DFT results

3C-SiC [F-43m], Mn on Si's site, 3C polytype, charge +1, spin 1, about Td symmetry, nucleus: C with 4 Si at 1.88 to 1.89 Å, 4.75 Å from the atom with the most spin, mean of 12 alike | HSE06 hybrid DFT (remark: may be spin-contaminated) | isotropic ¹³C hyperfine coupling a -0.63 MHz | axial ¹³C hyperfine coupling b (A∥ = a + 2b) -0.48 MHz | net spin on the atom (in its Voronoi cell) -0.012 electrons | net p spin on the atom (in its PAW sphere) -0.008 electrons
diamond (carbon), mercury on a lattice site, charge 0, spin 1, about C2v symmetry, nucleus: C with 4 C at 1.53 to 1.58 Å, 3.8 Å from the atom with the most spin, mean of 2 alike | HSE06 hybrid DFT | isotropic ¹³C hyperfine coupling a 6.17 MHz | axial ¹³C hyperfine coupling b (A∥ = a + 2b) 0.58 MHz | net spin on the atom (in its Voronoi cell) 0.010 electrons | net s spin on the atom (in its PAW sphere) 0.002 electrons | net p spin on the atom (in its PAW sphere) 0.005 electrons